Sc3In2N5 in No. 12 was studied in PBE, where its average distance from In to its 6 nearest neighbors equals 2.335 Å.